Calculations on americium(III) oxychloride(100) surface (P4/nmm, tetragonal) (slab thickness = 3.9 Å) with HSEsol (remark: doubtful: the result may have an error that comes from the set-up or the analysis) yield a largest local magnetic moment (spin contribution) of 5.234 μB.

With hybrid DFT (HSE06), we obtain for gadolinium oxide chloride(100) surface (P4/nmm, tetragonal) (slab thickness = 9.7 Å) a largest local magnetic moment (spin contribution) of 6.850 μB.

Calculations on Cl4 Cr1 I2 V1 (C2/m, monoclinic) with r2SCAN+rVV10 (remark: not the ground state) yield a largest local magnetic moment (spin contribution) of 2.856 μB.

With hybrid DFT (HSE06), we obtain for MnSbS2Cl (Pnma) (remark: not the ground state) a largest local magnetic moment (spin contribution) of 4.567 μB.

Calculations on V3S5 (P1) with DFT (r2SCAN) (remark: doubtful) yield a largest local magnetic moment (spin contribution) of 2.019 μB.

With DFT (r2SCAN), we obtain for F5 Rb2 Ti1(010) surface (Immm, orthorhombic) (slab thickness = 6.3 Å) a largest local magnetic moment (spin contribution) of 0.761 μB.

Calculations on a neutral oxygen self-interstitial (O_{i}) in O6 Rh2 Sr1 (P-31m, trigonal) (supercell of 27 atoms) with DFT (r2SCAN) yield a largest local magnetic moment (spin contribution) of 0.960 μB.

Calculations on Al1 Fe4 Si2 V1(11-20) surface (R-3m, rhombohedral) (slab thickness = 3.9 Å) with PBEsol+SOC (remark: doubtful) yield a largest local magnetic moment (spin contribution) of 1.709 μB and a max. abs. orbital moment on a single atom of 0.044 μB.

With DFT (r2SCAN), we obtain for F5 V1 Zn1 (C2/c, monoclinic) a largest local magnetic moment (spin contribution) of 1.631 μB.

With r2SCAN+D3(BJ), we obtain for Nb1 O10 V1 W2 (P4mm, tetragonal) a largest local magnetic moment (spin contribution) of 0.681 μB.

Calculations on Br6 Mn1 Rb4 (R-3c, rhombohedral) with DFT (r2SCAN) yield a largest local magnetic moment (spin contribution) of 4.641 μB.

Calculations on Ga15SeN16 (R3m) with DFT-LDA yield a largest local magnetic moment (spin contribution) of 0.444 μB.

With DFT (r2SCAN), we obtain for Ba2 O4 V1 (I4/mmm, tetragonal) a largest local magnetic moment (spin contribution) of 0.847 μB.

Calculations on Cu2 Mo1 O5 (C2/m, monoclinic) with r2SCAN+rVV10 yield a largest local magnetic moment (spin contribution) of 0.682 μB.

Calculations on H3CuZnO3Cl (P21/m) with MS1 yield a largest local magnetic moment (spin contribution) of 0.703 μB.

With HISS, we obtain for substitutional bismuth on the vanadium site (Bi_{V}) (site 2 of 2) in Mo2 S3 Se5 V2 (Pm, monoclinic) (substitution level 1/4) a largest local magnetic moment (spin contribution) of 1.700 μB.

With HSE03, we obtain for Ca1 Cl1 Fe1 O2(100) surface (C2/m, monoclinic) (slab thickness = 18.7 Å) (remark: not the ground state) a largest local magnetic moment (spin contribution) of 4.048 μB.

Calculations on substitutional bismuth on the manganese site (Bi_{Mn}) in H6 K2 Mn1 (Fm-3m, cubic) (substitution level 1/4) with DFT (PBEsol) yield a largest local magnetic moment (spin contribution) of 2.456 μB.

Calculations on a (110) slab of potassium hexabromoosmate(IV) (C2/m, monoclinic) (slab thickness = 17.6 Å) with DFT (r2SCAN) yield a largest local magnetic moment (spin contribution) of 1.411 μB.

With rMS-RPBEl, we obtain for copper(II) tantalate(001) surface (P-1, triclinic) (slab thickness = 5.9 Å) (remark: not the ground state) a largest local magnetic moment (spin contribution) of 0.685 μB.

Calculations on Co1 O6 Pb1 Ru1(11-20) surface (P312, trigonal) (slab thickness = 5.0 Å) with DFT (r2SCAN) yield a largest local magnetic moment (spin contribution) of 1.952 μB.

Calculations on Mg1 S8 V4(001) surface (F-43m, cubic) (slab thickness = 14.6 Å) with DFT-LDA yield a largest local magnetic moment (spin contribution) of 1.261 μB.

With hybrid DFT (HSE06), we obtain for N2 Te1 U2 (I4/mmm, tetragonal) a largest local magnetic moment (spin contribution) of 1.537 μB.

Calculations on a neutral indium-site vacancy (V_{In}) (site 3 of 3) in Al2 In3 P4 Sb1 (Cm, monoclinic) (supercell of 30 atoms) with optB86b-vdW yield a largest local magnetic moment (spin contribution) of 0.266 μB.

Calculations on F6 K1 Mn1 V1(11-20) surface (P312, trigonal) (slab thickness = 10.9 Å) with DFT (PBEsol) yield a largest local magnetic moment (spin contribution) of 4.308 μB.

Calculations on lanthanum cobalt oxide(100) surface (Pnma, orthorhombic) (slab thickness = 10.6 Å) with hybrid DFT (HSE06) yield a largest local magnetic moment (spin contribution) of 1.892 μB.

With PBEsol+SOC, we obtain for Fe1 Na2 Se2 (Ibam, orthorhombic) (remark: not the ground state) a largest local magnetic moment (spin contribution) of 3.217 μB and a max. abs. orbital moment on a single atom of 0.089 μB.

With DFT (r2SCAN), we obtain for substitutional molybdenum on the tin site (Mo_{Sn}) in kesterite copper zinc tin sulfide (substitution level 1/5) (remark: doubtful) a largest local magnetic moment (spin contribution) of 1.310 μB.

Calculations on a (100) film of Rb3NiO2 (about 9 Å thick) with DFT (PBEsol) yield a largest local magnetic moment (spin contribution) of 0.854 μB.

Calculations on K2NaCrF6 (Fm-3m) with DFT (r2SCAN) yield a largest local magnetic moment (spin contribution) of 2.539 μB.

Calculations on O4 Ti1 V1 (Pmc21, orthorhombic) with TM yield a largest local magnetic moment (spin contribution) of 0.976 μB.

With DFT (r2SCAN), we obtain for a neutral hydrogen self-interstitial (H_{i}) in Cs1 H1 Se1 (R3m, rhombohedral) (supercell of 36 atoms) (remark: doubtful: two programs disagree under PBEsol) a largest local magnetic moment (spin contribution) of 0.586 μB.